{"compound": "V2Au3Zn", "space_group": "P4/mmm", "method": "WC", "remark": "not the ground state; doubtful", "N(E) within ~0.2 eV of EF [states/eV per atom]": 0.968}